Calculated properties

[LAK on r2SCAN geometries] amorphous In-Ga-Zn-O (In:Ga:Zn = 2:3:1), Ga atom (bonded to 4 O at 1.82 to 1.85 Å), defect-free, quenched sample 5 (remark: such values missed their lab check; a learned potential made the glass): C_Q(⁷¹Ga) = 10.8 MHz
[B3LYP-D4/C-PCM] Si-N bond breaking in silicon nitride (modeled by the cluster Si(NH₂)₃-NHSiH₃) by an aqueous etchant of HF plus H₃PO₄, 3 further explicit waters, etchant at 1 mol/L, its parts already together, associative path (remark: this method missed its lab check; probably overstates the barrier, as another protonated group would leave first; a deeper minimum may come first, from which it would be higher; ωB97M-V's Si-N barriers are far below those from measured etch rates): Gibbs free energy increase at 25 °C between the two points that define the ωB97M-V barrier = 41.5 kJ/mol
[PBEsol on HSE06 geometries] h-BN, oxygen–nitrogen complex (ON–NB), at the measured lattice, charge 0, spin 1/2, about Cs symmetry, nucleus: B with 3 N at 1.43 to 1.44 Å, 2.43 Å from the atom with the most spin, mean of 2 alike: isotropic hyperfine parameter a for ¹¹B = 12.6 MHz, b(¹¹B) (A∥ = a + 2b) = 2.73 MHz, e²qQ/h for ¹¹B = 3.34 MHz, atomic spin population (Voronoi partitioning) = 0.022 electrons
[HSE06] O_i in a-In-Ga-Zn-O (In:Ga:Zn = 10:1:1), at a site where it rests at charge 0 as a peroxide ion, with O bonded to In at 2.17 Å, In at 2.21 Å, and O bonded to In at 2.16 Å, In at 2.24 Å, Fermi level at the conduction band minimum, against ½O2 (remark: a learned potential made the glass; not checked against measurements, and a related check on crystals missed; one site in one model; includes a lasting rearrangement of the glass): defect formation energy E^f[X^q] for q = 0 = 0.51 eV
[LAK with a full core hole on r2SCAN geometries] amorphous In-Ga-Zn-O (In:Ga:Zn = 4:1:1), O atom (neighbours Ga at 1.86 Å (which has 4 O), Ga at 1.95 Å (4 O), Zn at 2.05 Å (4 O), In at 2.26 Å (6 O)), defect-free, quenched sample 7, rearranged to a lower form, 1 eV broadening, energy scale calibrated to ZnO's measured peak (remark: not checked against measurements; a learned potential made the glass): peak absorption cross section at the oxygen K edge (1st peak out of 2) = 1.12 Mb, oxygen K-edge photoabsorption cross section at peak 2 of 2 = 1.21 Mb
[r2SCAN+rVV10] OH-terminated amorphous HfO₂ (6.7 OH nm⁻²), band of the O-H stretch of hydrogen-bonded OH bonded to Hf (one mode per cell) at the reacting site before the step O-H* + MoO2Cl2 → O-MoO2Cl* + HCl, 1.2 nm² cell (remark: such values missed their lab check in r2SCAN+rVV10; one small patch, and a learned potential made the glass): harmonic vibrational wavenumber ν̃ = 3646 cm-1, harmonic wavenumber ν̃ of the deuterated analogue (D instead of H) = 2655 cm-1
[ωB97M-V/SMD//B3LYP-D4] aqueous reaction of HF₂⁻ and NH₄⁺ with Si(NH₂)₃-N(SiH₃)₂ (a model cluster for Si3N4) that breaks the Si–N bond, 3 further explicit waters, etchant at 1 mol/L, its parts already together, associative path (remark: this method missed its lab check; probably overstates the barrier, as another protonated group would leave first; a lower path may exist; ωB97M-V's Si-N barriers are far below those from measured etch rates): gas-phase electronic contribution to the activation free energy at 25 °C = 67.8 kJ/mol, continuum solvation contribution to ΔG‡ at 25 °C = 53.0 kJ/mol, zero-point energy contribution to the Gibbs free energy of activation at 25 °C = -15.3 kJ/mol, thermal enthalpy component of the free energy barrier at 25 °C = 2.6 kJ/mol, entropic contribution (−TΔS‡) to the Gibbs free energy of activation at 25 °C = -7.1 kJ/mol
[rev-vdW-DF2] CH₃CH₂CH₂ on Si-terminated ZrSi₂(021) (cell axes c < a < b): shortest C-Si distance (adsorbate C, surface Si) = 1.94 Å, shortest C-Zr distance (adsorbate C, surface Zr) = 2.82 Å, shortest H-Zr distance (adsorbate H, surface Zr) = 2.23 Å, C–C bond distance in the adsorbate = 1.53 Å
[HSE06 (relaxed in HSE06)] interstitial H in amorphous In-Ga-Sn-Zn oxide (In:Ga:Sn:Zn = 2:1:1:2) (remark: a learned potential made the glass; not checked against measurements; the RPA puts such levels lower in energy): standard deviation over sites of the (+1/-1) transition level (only hydride configurations counted for charge -1) = 0.15 eV
[r2SCAN on HSE06 geometries] beta-Si₃N₄, germanium–boron complex (GeSi–BSi), charge 0, spin 1/2, about Cs symmetry, nucleus: Ge with 4 N at 1.81 to 1.89 Å, part of the defect, 1.89 Å from the atom with the most spin: nuclear quadrupole coupling constant CQ of ⁷³Ge = 14.7 MHz, atomic spin population (Voronoi partitioning) = -0.006 electrons
[PBEsol ΔSCF on r2SCAN+rVV10 geometries] bare Cu(100), O atom (bonded to 2 O) of intact adsorbed O3, coverage 0.99 per nm² (remark: not checked against measurements; at best metastable, as a reacted form is lower): core-level O 1s binding-energy shift (relative to O bonded to 2 O in gaseous O3, after adding the adsorbate-free surface's work function) = -10.20 eV
[PBE0-D3(BJ)//ωB97X-D3(BJ)] vapor-phase oxidative addition (OA) step Co(CO)₃ + CH₄ → CoH(CH₃)(CO)₃ (remark: the same calculation in ωB97M-V missed its lab check on transition metals' reaction enthalpies; a species has a lower, rearranged form): 298 K reaction enthalpy = 81.2 kJ/mol
[r2SCAN-D4/SMD//B3LYP-D4] aqueous oxidation of the Ge-H bond of GeH3-H by peracetic acid with HF, 3 further explicit waters, etchant at 1 mol/L, its parts already together, one-step oxidation (remark: this method missed its lab check): G(reactant complex) − G(separated reactants) at 25 °C = 22.6 kJ/mol, relative Gibbs energy of the TS referenced to separated reactants (Ge-O forms, H-O forms, Ge-H breaks, O-O breaks, H transfers, 25 °C) = 70.3 kJ/mol, relative Gibbs energy of the post-reaction complex (25 °C, separated reactants as zero) = -347.5 kJ/mol
[r2SCAN+rVV10] Sn_5 cluster on a 1T-HfS₂ monolayer, lowest form found, unreacted with the surface (remark: this method missed its lab check): per-atom dissociation energy of the supported cluster into isolated adatoms = 0.64 eV, E_detach (one atom to an isolated adatom) = 0.58 eV, cluster binding energy per atom with respect to atoms in vacuum (> 0 if bound) = 2.63 eV, reaction energy for dissociation into adsorbed fragments of 3 and 2 atoms = 2.01 eV
[HISS] β-Ga₂O₃, vacancy–hafnium complex (VGa–HfGa), on the Ga site with 4 O neighbours at a mean 1.84 Å and the Ga site with 4 O neighbours at a mean 1.84 Å, net spin 2 μB at charge 0 and 1 μB at charge -1 (remark: it has rearranged away from the named sites; one charge is never the lowest (negative U); such barriers missed their lab check, and real ones can be far lower): Marcus barrier height for electron trapping at the defect with charge 0 = 0.32 eV
[PBEsol ΔSCF on HSE06 geometries] (0001) Al₀.₂₅Ga₀.₇₅N capped with Al₂O₃, Al atom (bonded to 3 N at 1.87 to 1.88 Å and 1 S at 2.25 Å; bonded to the added S; 1.7 Å into the Al0.25Ga0.75N from the interface at the N face (000-1) of Al0.25Ga0.75N) at an N dangling bond (backed by three Al) with S in place of the N (charge 0; 0.7 Å into the Al0.25Ga0.75N from the interface at the N face (000-1) of Al0.25Ga0.75N) in a stack (remark: atoms' shifts narrowly missed their lab check; one small model of the interface; the glass has partly ordered; the frozen core made Al's shifts 12% off in test molecules): Al 2p BE shift vs. the same atom without the defect = -0.03 eV, contribution of initial-state effects to the aluminum 2p XPS shift compared with the same atom without the defect = 0.09 eV, Al 2p ΔBE, final-state part (with defect minus without, same atom) = -0.12 eV
[ωB97X-D3(BJ)] transition state of the gas-phase reaction CoCp(CO)2 + Si(OCH3)(OSiH3)3 → Co(CH3O)(CO)2 + Si(OSiH3)3(cyclo[CHCHCHCHCH]), singlet path, step 2 of 2; second reactant: a molecular model of a methoxy group; surface modeled: silica: Co-C bond length (bond that breaks during the reaction) = 2.22 Å, Co-C Mayer bond order (bond broken by the reaction) = 0.52, Si-O bond length (bond that breaks during the reaction) = 2.36 Å, Si-O Mayer bond order (bond broken by the reaction) = 0.22, d(Co–O) for the bond formed by the reaction = 1.87 Å, Mayer bond order (MBO) of the Co–O bond created during the reaction = 0.52
[B3LYP-D4/C-PCM] the third intermediate in the aqueous cleavage of the Si-O bond of Si(OH)3-OSi(CH3)3 (a cluster model of a silylated oxide or low-k film) by H3PO4, 3 further explicit waters, etchant at 1 mol/L, associative path; at this point: adduct: length of the Si–O bond to the leaving group = 1.847 Å
[r2SCAN ΔSCF on r2SCAN+rVV10 geometries] bare TiSi₂ (001) substrate (C54 phase), N atom (bonded to C and W, and to Ti of the surface) of intact adsorbed W(NtBu)2(NMe2)2, coverage 0.64 per nm² (remark: not checked against measurements; the thin slab distorts; the surface is metastable, as it has a lower form; partly dissociated, with a bond stretched by over 18%; a bond of the surface opens): core-level N 1s binding-energy shift (relative to N bonded to C and W in gaseous W(NtBu)2(NMe2)2, after adding the adsorbate-free surface's work function) = -1.95 eV, initial-state part of the N 1s shift (relative to N bonded to C and W in gaseous W(NtBu)2(NMe2)2, after adding the adsorbate-free surface's work function) = 0.31 eV, final-state (screening) part of the N 1s shift (relative to N bonded to C and W in gaseous W(NtBu)2(NMe2)2, after adding the adsorbate-free surface's work function) = -2.26 eV
[HSE06] MgAl₂O₄ spinel, substitutional palladium impurity at the aluminum site (PdAl): closest palladium–oxygen distance, charge state -2 = 2.19 Å, Pd dopant offset from the lattice site at q = -2 = 0.00 Å, closest palladium–oxygen distance, charge state -3 = 2.10 Å, Pd dopant offset from the lattice site at q = -3 = 0.89 Å
[r2SCAN ΔSCF] amorphous In-Ga oxide (In:Ga = 3:1), defect-free, quenched sample 7 (remark: such values missed their lab check; a learned potential made the glass): change in mean BE(O 1s) − mean BE(In 3d) vs. crystalline In₂O₃ = -0.03 eV, offset of the mean oxygen 1s minus gallium 2p binding-energy difference from the crystalline beta-Ga₂O₃ value = -0.39 eV
[LAK on r2SCAN geometries] Ga-Zn-O in the amorphous phase (Ga:Zn at. ratio 2:1), O atom (bonded to 1 Ga and 2 Zn; to 1 Ga and 3 Zn without the defect; 2.48 Å from the defect) at an O vacancy holding one H (charge -1; as H on metal; the missing O was bonded to 2 Ga and 1 Zn; nearest metals Ga at 1.7 Å, Zn at 2.0 Å, Ga at 2.5 Å, Zn at 3.0 Å and Ga at 3.1 Å) (remark: such values missed their lab check; a learned potential made the glass; metals trap two of the electrons): ¹⁷O QCC (C_Q) = 5.26 MHz
[HSE06 (relaxed in HSE06)] interstitial Cl in amorphous In-Ga-Zn oxide (In:Ga:Zn = 3:1:1) (remark: a learned potential made the glass; not checked against measurements; a lower hop is often missed; one hop doesn't show how mobile it is): standard deviation over sites of the lowest single-hop barrier for Cl migration, charge -1 = 0.51 eV
[r2SCAN + T-matrix and Boltzmann transport] bixbyite In₂O₃, substitutional scandium impurity at the indium site (ScIn), C2-symmetric In site, charge +2, no free-carrier scattering, 1e20 defects/cm³ (remark: this method missed its lab check on dopants that give free carriers; the defect's scattering is probably a little low): LTC at 300 K with a 20 nm boundary MFP = 3.38 W/m-K, LTC at 300 K with a 100 nm boundary MFP = 5.53 W/m-K, LTC at 300 K with a 1000 nm boundary MFP = 9.32 W/m-K
[HSE06] 4H-SiC [P6₃mc, #186], magnesium–carbon complex (MgSi–CSi), in its lowest form at each charge (remark: the spin is unsure; not checked against measurements): lowest principal value of the force dipole tensor at defect charge q = 0 (positive when it dilates the crystal) = -3.4 eV, intermediate eigenvalue of the elastic dipole tensor in charge state 0 (positive for lattice expansion) = -0.5 eV, highest principal component of the elastic dipole tensor, P_max (charge state 0, positive for expansion of the host) = 15.9 eV
[r2SCAN+rVV10] wurtzite AlN with Ca on 16.7% of the cation sites and Ti on 16.7% of the cation sites, (0001) film at -1% biaxial strain, one quasi-random Al32Ca8Ti8N48 cell, lowest unconstrained path found for polarization reversal in 48 formula units: transition-state cell volume normalised by the number of cation sites = 23.39 Å^3, axial ratio c/a of the saddle-point configuration = 1.622, theoretical band-gap energy (at the transition state) = 1.76 eV
[PBEsol] polar orthorhombic (Pca21) ZrO2 with Al on 6.25% of the cation sites and Cl on 3.12% of the anion sites, stress-free, one quasi-random Zr30Al2O62Cl2 cell (remark: not checked against measurements): average high-frequency dielectric constant ε∞ = 5.41
[r²SCAN] HfSiO4 [I41/amd], Si on Hf's site next to Si on Hf's site, charge +2, C1 symmetry (remark: further local modes may be missing): Si–O separation averaged over 2 neighbouring O atoms around the defect's other Si atom = 1.599 Å, average distance between one of the two defect Si atoms and 3 neighboring O atoms = 1.614 Å, net μ_spin = 2 μ_B
[DD-RSH-CAM] Zn2SnO4 [P4122], interstitial H: closest hydrogen–oxygen distance, charge state +1 = 0.97 Å
[all-electron r2SCAN ΔSCF on r2SCAN+rVV10 geometries] gaseous arsenic trichloride (AsCl3), As atom (bonded to 3 Cl), isolated molecule (remark: its lab check passed, but lacked some of these elements): arsenic 3d5/2 core-electron binding energy shift (ΔCEBE) from As bonded to 3 H in gaseous AsH₃ = 2.42 eV
[PBEsol on r2SCAN geometries] ScAl [Pm3̄m, #221], germanium impurity atoms dissolved, rich limits set by the pure elements or spontaneous vacancies, ignoring other compounds (remark: the same calculation in r2SCAN missed its lab check; this route is in doubt): equilibrium Ea for Sc-vacancy-assisted diffusion from the ground-state site, Sc-rich = 4.49 eV, equilibrium activation energy for diffusion by the Al vacancy mechanism, relative to its most stable site (Sc-rich limit) = 2.93 eV, equilibrium activation energy for diffusion by the Sc vacancy mechanism, relative to its most stable site (Al-rich limit) = 1.69 eV, equilibrium Ea for Al-vacancy-assisted diffusion from the ground-state site, Al-rich = 3.87 eV
[binary-encounter-Bethe (BEB) theory on G0W0 levels//ωB97X-D3(BJ)] gaseous Hf(SiH3)4, name: tetrakis(silyl)hafnium (remark: not checked against measurements): electron-impact TICS at 70 eV = 24.5 Å², electron-impact TICS at 100 eV = 22.5 Å², electron-impact TICS at 200 eV = 16.4 Å², electron-impact TICS at 500 eV = 9.04 Å², electron-impact TICS at 1000 eV = 5.34 Å²